Simulation summary

crystal	symmetry	case	theory	remark	result
p(2×1)-O/Mo(110) (0.5 ML, threefold hollow)	-	C atom (in C6H6, which has no bond to the surface; bonded to H and 2 C; one of 6 alike) of reacted (benzene)(1,3-cyclohexadiene)ruthenium (split into C6H8Ru (on Mo and O) and C6H6 (with no bond to the surface)), 0.89 nm⁻² coverage	PBEsol ΔSCF on r²SCAN+rVV10 geometries	not checked against measurements; other products may be lower; a charge-transfer final state, so the main line may lie higher	core-level C 1s binding-energy shift (relative to C bonded to H, 2 C and Ru in gaseous Ru(C6H6)(chd), 1.41, 1.42 and 2.21 Å from its heavy neighbours, after adding the adsorbate-free surface's work function) -1.07 eV
amorphous InGaZnO4	-	O atom (bonded to 1 In, 1 Ga and 1 Zn; 3.48 Å from the defect) at interstitial H (charge +1; as a hydroxyl; nearest metals Zn at 2.3 Å, In at 2.5 Å, In at 2.6 Å, Ga at 2.8 Å and Zn at 3.0 Å)	r2SCAN	not checked against measurements; a learned potential made the glass; without the cell's charged background, about 0.2 eV higher per unit of positive charge; with the core hole its sign may differ	initial-state chemical shift of the O 1s binding energy from its mean in the defect-free film 0.03 eV; O 1s binding energy shift in the initial-state approximation, relative to the same atom without the defect 0.04 eV
Si(100)-(2×1), with one H on each dimer atom versus methylated amorphous SiO2 (a model of SiOCH), with 2.8 Si-CH3 and 1.4 OH per nm²	-	initial uptake of tricarbonyl(2,3-dimethylbutadiene)ruthenium with no inhibitor, gas-phase precursor at a pressure of 10 Pa	transition-state theory on r²SCAN+rVV10 (no better than guessing on published processes)	this method missed its lab check on sticking probabilities; first steps on ideal surfaces, not a film's selectivity; one patch of a glass that a learned potential made; the limits are for a further step that takes 1 s or no time; the slab may have a lower form; this approach missed its lab check on selectivity; uptake on SiOCH may be too low	lower limit of the log10 uptake rate ratio (H-terminated Si/SiOCH) at 250 °C -3.8; lower limit of the log10 uptake rate ratio (H-terminated Si/SiOCH) at 350 °C -2.8; log10 uptake rate ratio (H-terminated Si/SiOCH, 250 °C, upper bound) -2.2; log10 uptake rate ratio (H-terminated Si/SiOCH, 350 °C, upper bound) -0.2
the aqueous cleavage of the Si-N bond of SiCl(OH)2-NHSiH3 (a cluster model of nitride with leftover Cl) by HF with H3O⁺	-	3 further explicit waters, etchant at 1 mol/L, its parts already together, associative path	ωB97M-V/C-PCM//B3LYP-D4	this method missed its lab check; the change with temperature is unreliable; ωB97M-V's Si-N barriers are far below those from measured etch rates	common logarithm of the transition-state theory (TST) rate per bond per second with 1 molar pre-associated etchant at 80 °C 5.7
AlMe2Cl adsorbed on bare wurtzite ZnO(10-10)	-	coverage 0.75 per nm², intact	RPBE-D3//r²SCAN+rVV10	not checked against measurements; at best metastable, as a reacted form is lower in r2SCAN+rVV10	binding energy relative to ½ (Me2AlCl)2 in the gas phase (negative = more stable than the free molecule) -2.10 eV
aqueous-phase scission of the Si–Si bond in SiH3-SiH3 (a molecular model of silicon) by HCl	-	direct reaction with 1 M pre-associated etchant without forming an adduct, 3 extra explicit solvent waters	PBE0-D3(BJ)/SMD//B3LYP-D4	this method missed its lab check	ΔGRC relative to isolated reactants (T = 25 °C) 28.8 kJ mol⁻¹; Gibbs energy of the transition state relative to the separated reactants (Si-Cl forms, Si-Si breaks and H transfer, 25 °C) 131.6 kJ/mol
5-layer stack of BN in Ab Ca Ab Bc Cb stacking	-	site order: bottom to top, uppercase = anion	LDA	not checked against measurements	lattice constant a (taken from the isolated layer and kept fixed) 2.489 Å; ΔV (top vacuum − bottom vacuum) 146.2 mV; 2D polarization Pz (+z upward, normal to the layers) 1.294 pC/m
MgO	Fm-3m	Re on Mg's site	r²SCAN with HSE06 band edges	such peaks were too low in GaN	vertical emission energy for radiative hole capture by the +1 state 2.40 eV
excess K atom dissolved in porous OSG (SiCOH) at two methyl groups per three Si	-	defect charge +1, ensemble average over cells	r²SCAN+rVV10 on r²SCAN geometries	not checked against measurements; the glass is a bond-switching model	migration energy barrier to a distance of 10 Å, referenced to the lowest site 0.60 eV
gas-phase reaction GeCl3(NEt2) → GeCl2(NEt2) + Cl	-	-	a collision-limit estimate on PBE0-D3(BJ)	not checked against measurements	log10 of the upper limit to the high-pressure-limit rate constant (s⁻¹) at 200 °C -22.2; log10 of the upper limit to the high-pressure-limit rate constant (s⁻¹) at 300 °C -15.3; log10 of the upper limit to the high-pressure-limit rate constant (s⁻¹) at 400 °C -10.5
cobalt metal	P63/mmc	randomly distributed C interstitials, c = 6.2/100 per lattice site, FM starting guess	LDA on PBEsol geometries	-	g(EF), electronic density of states per atom at the Fermi level 0.90 states/(eV atom)
amorphous Ga-Zn oxide (Ga:Zn = 1:2)	-	Ga atom (bonded to 5 O; 3.99 Å from the defect) at an O vacancy holding one H (charge +1; as H on metal; the missing O was bonded to 2 Ga and 1 Zn; nearest metals Ga at 1.8 Å, Zn at 1.9 Å, Zn at 2.5 Å, Ga at 3.2 Å and Zn at 3.6 Å)	LAK on r²SCAN geometries	such values missed their lab check; a learned potential made the glass; includes a lasting rearrangement of the glass; the sign means little, as η is near 1	⁷¹Ga NMR quadrupolar coupling parameter C_Q -31.1 MHz